Computed values

1. V3Cr4W in Im-3m: MACE-MPA-0 (machine-learned potential) mixing enthalpy with respect to Im-3m V3W5 and Im-3m V3Cr5 -28.66 meV per atom, ν (Hill average) 0.331, polycrystalline P-wave velocity 7.029 km/s, polycrystalline transverse sound velocity 3.532 km/s, ΘD (elastic) 502.4 K
2. V3Cr2W3 in Fmmm: r²SCAN (remark: doubtful) mixing enthalpy with respect to Im-3m V3W5 and Im-3m V3Cr5 57.65 meV per atom